Calculated properties

formula  space group  theory  remark  mean distance from the Ga site to its first shell of neighbours [Å]
In3GaN2SbP  No. 8  r2SCAN  -  1.952
V2Ga3  No. 12  r2SCAN  -  2.816
LuScGa4S8  No. 12  PBEsol  -  2.453
Ga3Al2AsN2P2  No. 8  PBEsol  doubtful: the result may have an error that comes from the set-up or the analysis  2.158